DFT results

With PET-MAD-S 1.6 (machine-learned potential), we obtain for a neutral Mo-on-Te antisite (next to 3 W) in WMoTe4 (P-6m2) (24-atom cell, from the pure elements) (remark: doubtful: it includes the strain energy of another functional's geometry) a formation enthalpy of 3.59 eV.
Calculations on a neutral Ga vacancy in GaBAs2 (R3m) (28-atom cell, from the pure elements) with MACE-MPA-0 (machine-learned potential) yield a formation enthalpy of 0.98 eV.
With DFT-PBEsol, we obtain for Hᵢ⁰ in hexagonal La₂O₂S (30-atom simulation cell, with respect to the elemental phases) a formation enthalpy of 1.84 eV.
Calculations on Co_Zn⁰ (site 1 of 3) in γ-brass Co₂Zn₁₁ (26-atom simulation cell, Zn-rich chemical potentials) with DFT-PBEsol yield a formation enthalpy of 0.82 eV.
Calculations on Siᵢ⁰ in SnSi₃Ge₄ (P3m1) (32-atom simulation cell, with respect to the elemental phases) with DFT-PBE (remark: doubtful: it includes the strain energy of another functional's geometry) yield a formation enthalpy of 1.71 eV.
Calculations on a neutral Ge-on-Mg antisite (next to 3 Ge and 1 Si) in Mg4SiGe (R-3m) (under +1.6% of biaxial strain in the (0001) plane ({111} on the underlying cubic axes), 24-atom cell, from the pure elements) with PET-OMat-S (machine-learned potential) yield a formation enthalpy of 1.19 eV.
Calculations on a neutral As-on-In antisite (site 1 of 2) in In2GaAlAs4 (R3m) (32-atom cell, from the pure elements) with DFT-r2SCAN (remark: doubtful) yield a formation enthalpy of 1.97 eV.
With PET-MAD-S 1.6 (machine-learned potential), we obtain for Cd_Pd⁰ in La₂Pd₂Cd (P4/mbm) (30-atom simulation cell, with respect to the elemental phases) a formation enthalpy of 1.26 eV.
With WC, we obtain for Liᵢ⁰ in GaAl₂PAs₂ (P3m1) (24-atom simulation cell, with respect to the elemental phases) (remark: doubtful: it includes the strain energy of another functional's geometry) a formation enthalpy of 0.23 eV.
With PBE+D3(BJ), we obtain for a neutral Rb vacancy in rock-salt RbI (Fm-3m) (32-atom cell, I-rich) (remark: doubtful: it includes the strain energy of another functional's geometry) a formation enthalpy of 0.78 eV.
Calculations on a neutral Pb interstitial in Na2MgPb (P63/mmc) (32-atom cell, from the pure elements) with DFT-PBE yield a formation enthalpy of 0.55 eV.
With DFT-PBE, we obtain for a neutral Si vacancy (site 1 of 4) in HfTi3Si4 (Pm) (32-atom cell, from the pure elements) (remark: doubtful: it includes the strain energy of another functional's geometry) a formation enthalpy of 2.58 eV.
Calculations on Geᵢ⁰ in Hf₂Ge (I4/mcm) (24-atom simulation cell, Hf-rich chemical potentials) with MACE-MPA-0 (machine-learned potential) yield a formation enthalpy of 5.47 eV.
With PET-OMat-S (machine-learned potential), we obtain for Cs_Rb⁰ in CsRb₃H₄ (Pm-3m) (32-atom simulation cell, with respect to the elemental phases) a formation enthalpy of -0.02 eV.
With DFT-r2SCAN, we obtain for v_Si⁰ (site 5 of 5) in W₄GeSi₇ (Amm2) (24-atom simulation cell, with respect to the elemental phases) a formation enthalpy of 2.74 eV.
Calculations on v_Si⁰ (site 3 of 4) in SiO₂ (P1) (24-atom simulation cell, Si-rich chemical potentials) with DFT (LDA) (remark: doubtful: it includes the strain energy of another functional's geometry) yield a formation enthalpy of 14.73 eV.
Calculations on v_C⁰ in TaC (I4/mmm) (in-plane strain: -1.6% biaxial, plane: (001), cell size: 32 atoms, μ_C at the C-rich limit) with SevenNet-0 (machine-learned potential) yield a formation enthalpy of 0.60 eV.
Calculations on v_O⁰ (next to 3 Nb) in zeta-Nb₂O₅ (28-atom simulation cell, O-rich chemical potentials) with DFT-PBE yield a formation enthalpy of 5.66 eV.
Calculations on Hᵢ⁰ in AlB2-type TiB₂ (24-atom simulation cell, Ti-rich chemical potentials) with rSCAN (remark: doubtful: it includes the strain energy of another functional's geometry) yield a formation enthalpy of 1.55 eV.
With PBE+D3(BJ), we obtain for v_Sn⁰ in TiSnSe₄ (P-3m1) (24-atom simulation cell, with respect to the elemental phases) a formation enthalpy of 2.74 eV.
With PBE+D4, we obtain for a neutral In vacancy (site 2 of 2) in epsilon-InSe (P-6m2) (32-atom cell, Se-rich) (remark: doubtful: it includes the strain energy of another functional's geometry) a formation enthalpy of 1.57 eV.
With DFT-PBE, we obtain for a neutral Se vacancy (4-fold site) in a sheet of Bi2OSe2 (20-atom cell, from the pure elements) a formation enthalpy of 1.03 eV.
With SevenNet-0 (machine-learned potential), we obtain for a neutral Y vacancy in Y2GeSiO7 (Cm) (33-atom cell, from the pure elements) a formation enthalpy of 14.05 eV.
With DFT-PBE, we obtain for a neutral As vacancy in In4AsSb3 (P-4m2) (32-atom cell, from the pure elements) (remark: doubtful) a formation enthalpy of 1.97 eV.
Calculations on v_Y⁰ in YTiGe (P4/nmm) (24-atom simulation cell, with respect to the elemental phases) with PET-OMat-S (machine-learned potential) yield a formation enthalpy of 3.13 eV.
With PBE+D3(BJ), we obtain for Se_Au⁰ (2-fold site) in β-AuSe (36-atom simulation cell, Se-rich chemical potentials) a formation enthalpy of 0.46 eV.
With MACE-MPA-0 (machine-learned potential), we obtain for S_Co⁰ in spinel ZnCo₂S₄ (28-atom simulation cell, with respect to the elemental phases) a formation enthalpy of 2.74 eV.
Calculations on P_Ga⁰ (next to 4 As) in Ga₄PAs₃ (Amm2) (48-atom supercell at -1.5% equibiaxial strain parallel to (001), pure elements as reservoirs) with MS2 (remark: doubtful: it includes the strain energy of another functional's geometry) yield a formation enthalpy of 2.88 eV.
Calculations on As_Ag⁰ in SrAgNiAs₂ (I-4m2) (25-atom supercell at +2% equibiaxial strain parallel to (001), pure elements as reservoirs) with DFT-PBE (remark: doubtful: it includes the strain energy of another functional's geometry) yield a formation enthalpy of 1.01 eV.
Calculations on a neutral Zn vacancy (site 2 of 2) in MgZn2O3 (C2/m) (24-atom cell, from the pure elements) with MACE-MPA-0 (machine-learned potential) yield a formation enthalpy of 3.55 eV.
With optB88-vdW, we obtain for v_S⁰ (next to 3 W) in NbWS₂Se₂ (P3m1) (24-atom simulation cell, with respect to the elemental phases) (remark: doubtful: it includes the strain energy of another functional's geometry) a formation enthalpy of 3.64 eV.
With rev-vdW-DF2, we obtain for Gaᵢ⁰ in GaCCl (P-3m1) (24-atom simulation cell, with respect to the elemental phases) a formation enthalpy of 0.70 eV.